Calculated properties

* HfSi2 in No. 63, N at an interstitial site paired with a Si vacancy (N_i–V_Si), Si vacancy (4c, nearest neighbour Si at 2.39 Å): DFT (r2SCAN) point-defect relaxation volume from a 216-site supercell calculation 4.7 Å3, d_min(defect–Si) 1.75 Å, separation between the N defect and the vacancy center 1.99 Å, net atomic charge of the N defect atom from Bader analysis -1.99 e
* a shorted capacitor of polar (Pca21) Hf0.5Zr0.5O2 (001) between Ni(110) electrodes, 8 cation planes thick, ordered alloy, fcc Ni strained to fit the film, abrupt single-domain model, polarization counted from cubic fluorite: r²SCAN+rVV10 (remark: this method missed its lab check; includes any change in the interface's bonding) n-type SBH difference between polarization states (away from minus toward the electrode) -0.94 eV, effective screening length of the metal–ferroelectric interface -0.063 Å
* Ir(Me-amd)(CO)2 adsorbed on Ir(111) precovered with 1.9 Me-amd per nm², 1.61 nm² cell, Me-amd: N,N'-dimethylacetamidinate: RPBE//rev-vdW-DF2 (remark: the same calculation in rev-vdW-DF2 missed its lab check on clean surfaces) surface binding energy of the adsorbate, E_b (negative if bound) 0.36 eV, shift in adsorption energy vs. the clean surface (positive if weaker) 1.82 eV
* orthorhombic (Pca2_1) ZrO2(001) ferroelectric capacitor with Ti-terminated TiN(111) electrodes at zero bias, monodomain film of 10 cation layers, rocksalt TiN electrodes strained to the film lattice, sharp interfaces, P relative to cubic fluorite: r²SCAN+rVV10 (remark: this method missed its lab check; a band edge is near the Fermi level in r2SCAN+rVV10, so carriers may spill into the film; electrons in the film probably pin an interface's barrier; includes any change in the interface's bonding) n-type SBH difference between polarization states (away from minus toward the electrode) 0.69 eV
* C3≡Si• center with its central Si replaced by As near the polar-face 4H-SiC/SiO2 interface, d = 0.8 Å into 4H-SiC, interface 1: SiO2/Si-face 4H-SiC(0001): hybrid DFT (HSE06) (remark: one site in one model) net magnetic moment (spin only) in charge state +2 0.00 μB, As–C bond length, the shortest bond of the As atom, in charge state +2 1.861 Å, net atomic charge on the As atom from IAO population analysis, charge state +2 1.21 e
* a-In-Zn-O (cation ratio In:Zn = 5:1), In atom (bonded to 6 O; 2.97 Å from the defect) at an O vacancy (charge +2; the missing O was bonded to 4 In; nearest metals In at 2.0 Å, In at 2.5 Å, In at 2.9 Å, In at 3.0 Å and Zn at 3.2 Å): HSE06 on r²SCAN geometries (remark: such values missed their lab check, which had only other elements; a learned potential made the glass; includes a lasting rearrangement of the glass) ¹¹⁵In nuclear quadrupole coupling constant (C_Q) -299 MHz
* clean (0001) surface of ruthenium, band of the Ru-C stretch of CH bonded to two C and Ru (mixed with the skeletal bend at CH bonded to two C and Ru; one mode per cell) at the reacting site before the step C5H5* + H* → CpH (earlier: CpH dissociates at a bond to H), supercell cross-section 1.0 nm²: rev-vdW-DF2 (remark: such values missed their lab check in r2SCAN+rVV10) harmonic wavenumber 383 1/cm
* H interstitial in amorphous In-Hf-O (In:Hf = 5:1), charge -1, hydroxyl O bonded to In at 2.25, 2.28 and 2.55 Å, next O at 1.65 Å from H: DFT (r2SCAN) (remark: a learned potential made the glass; this method's wavenumbers just missed their lab check) harmonic O-H stretching frequency 3158 1/cm, d(O–H) 0.992 Å, net charge on H by Bader partitioning 0.60 e